{"compound": "V5Ga4", "space_group": "I4/mmm", "system": "+0.75% biaxial strain in the (001) plane", "method": "MACE-MPA-0 (machine-learned potential)", "energy relative to the unstrained cell [meV/atom]": 0.539, "mean in-plane stress, positive in tension [GPa]": 0.811}
{"compound": "A-type gadolinium oxide", "system": "+3.6% shear deformation between [11-20] and [1-100]", "method": "HLE17", "largest spin moment on one atom [μB]": 6.646}